When the Nb₅Te₄/Si (110) metal-semiconductor junction is calculated with r2SCAN with HSE06 band edges (remark: this method failed its lab check), the electron barrier is 0.43 eV and the hole barrier is 0.69 eV. We ran r2SCAN with HSE06 band edges on the ZrVSi/Ge (100) metal-semiconductor junction (remark: this method failed its lab check) and found that its electron barrier is 0.52 eV and its hole barrier is 0.13 eV. When a PdTe₂ (0001)/Ba₂CaWO₆ (101) stack is calculated with r2SCAN+rVV10 with HSE06 band edges (remark: this method failed a lab check: a barrier's change between two metals on one substrate), the electron barrier is 3.47 eV and the hole barrier is 0.77 eV. We ran r2SCAN with HSE06 band edges on NbIr3 on InAlAs2(001) (remark: this method failed its lab check) and found that its electron barrier is 0.64 eV and its hole barrier is 0.72 eV.